{"compound": "InGa3As4", "space_group": "Pm", "system": "neutral As-on-In antisite, 32-atom cell", "method": "DFT-r2SCAN", "average outward movement of the atoms coordinating the defect site [Å]": 0.003, "maximum host-atom displacement [Å]": 0.097}
{"compound": "Ca3Au4Ge2", "space_group": "C2/m", "system": "neutral Au vacancy (9-fold site), 36-atom cell", "method": "DFT-r2SCAN", "average outward movement of the atoms coordinating the defect site [Å]": -0.034, "maximum host-atom displacement [Å]": 0.126}
{"compound": "In2Te", "space_group": "P-3m1", "system": "In_{Te}×, 54 atoms/cell", "method": "DFT-r2SCAN", "average outward movement of the atoms coordinating the defect site [Å]": -0.180, "maximum host-atom displacement [Å]": 0.210}
{"compound": "SnSTe", "space_group": "C2", "system": "Sn_{Te}× (site 2 of 2), 24 atoms/cell", "method": "DFT-r2SCAN", "average outward movement of the atoms coordinating the defect site [Å]": -0.035, "maximum host-atom displacement [Å]": 0.697}
{"compound": "Mg6CdZnO8", "space_group": "C2/m", "system": "V_{O}× (site 2 of 4), 32 atoms/cell", "method": "DFT-HSE06", "average outward movement of the atoms coordinating the defect site [Å]": -0.025, "maximum host-atom displacement [Å]": 0.614}
{"compound": "PtNi6AgAl8", "space_group": "Cmmm", "system": "V_{Ni}× (site 2 of 3), 32 atoms/cell", "method": "DFT-r2SCAN", "average outward movement of the atoms coordinating the defect site [Å]": -0.026, "maximum host-atom displacement [Å]": 0.261}
{"compound": "BaCa3Pd", "space_group": "I4mm", "system": "Ca_{Ba}×, 25 atoms/cell", "method": "DFT-r2SCAN", "average outward movement of the atoms coordinating the defect site [Å]": -0.068, "maximum host-atom displacement [Å]": 0.117}
{"compound": "Ti5Ru4Al", "space_group": "P4/mmm", "system": "V_{Al}×, 40 atoms/cell", "method": "DFT-r2SCAN", "average outward movement of the atoms coordinating the defect site [Å]": -0.061, "maximum host-atom displacement [Å]": 0.111}